Computed values

At the DFT (r2SCAN) level, a neutral Mg vacancy in Ca2Mg3Zn (space group P63/mmc) (36-atom cell) shows a mean outward relaxation of the nearest neighbours around the defect of 0.010 Å and a displacement d_max of the most displaced host atom of 0.156 Å.
According to DFT (r2SCAN), Va_Au^{×} in RbAu3Si (rubidium gold silicide) (space group R3) (35-atom cell) has a mean outward relaxation of the nearest neighbours around the defect of 0.218 Å and a displacement d_max of the most displaced host atom of 0.713 Å.
According to DFT (r2SCAN), Va_Ga^{×} in intermetallic BaZnGa (space group P-6m2) (24-atom cell) has a mean outward relaxation of the nearest neighbours around the defect of 0.238 Å and a displacement d_max of the most displaced host atom of 0.238 Å.
According to hybrid DFT (HSE06), Va_O^{×} (next to 1 Cd, 1 Mg and 4 Zn) in MgCdZn2O4 (magnesium cadmium zinc oxide) (space group Cmmm) (32-atom cell) has a mean outward relaxation of the nearest neighbours around the defect of -0.040 Å and a displacement d_max of the most displaced host atom of 0.616 Å.
At the DFT (r2SCAN) level, Va_Cu^{×} (6-fold site) in intermetallic Y3Cu9Al2 (space group C2/m) (28-atom cell) shows a mean outward relaxation of the nearest neighbours around the defect of 0.029 Å and a displacement d_max of the most displaced host atom of 0.221 Å.
At the DFT (r2SCAN) level, Va_Pt^{×} (4-fold site) in Ca2Pt3NiSi4 (calcium platinum nickel silicide) (space group P-4m2) (30-atom cell) shows a mean outward relaxation of the nearest neighbours around the defect of -0.114 Å and a displacement d_max of the most displaced host atom of 0.159 Å.
At the DFT (r2SCAN) level, Al_Mg^{×} in MgAl2Se4 (magnesium aluminum selenide) (space group P-42m) (28-atom cell) shows a mean outward relaxation of the nearest neighbours around the defect of -0.125 Å and a displacement d_max of the most displaced host atom of 0.133 Å.
At the r²SCAN+rVV10 level, Va_Ta^{×} in Ta2WMoSe8 (tantalum tungsten molybdenum selenide) (space group P-6m2) (36-atom cell) shows a mean outward relaxation of the nearest neighbours around the defect of -0.045 Å and a displacement d_max of the most displaced host atom of 0.052 Å.
According to DFT (r2SCAN), Va_O^{×} (site 2 of 4) in silver arsenate (space group P-1) (32-atom cell) has a mean outward relaxation of the nearest neighbours around the defect of -0.176 Å and a displacement d_max of the most displaced host atom of 0.428 Å.
According to DFT (r2SCAN), Va_Zn^{×} in intermetallic Sc4AgZn2Al (space group R-3m) (32-atom cell) has a mean outward relaxation of the nearest neighbours around the defect of -0.017 Å and a displacement d_max of the most displaced host atom of 0.103 Å.
At the DFT (r2SCAN) level, Va_Cu^{×} in intermetallic Y3CuAl3 (space group P-1) (28-atom cell) shows a mean outward relaxation of the nearest neighbours around the defect of 0.107 Å and a displacement d_max of the most displaced host atom of 0.215 Å.
At the DFT (r2SCAN) level, Va_O^{×} in CaNi3O4 (calcium nickel oxide) (space group Pm-3n) (32-atom cell) shows a mean outward relaxation of the nearest neighbours around the defect of -0.013 Å and a displacement d_max of the most displaced host atom of 0.047 Å.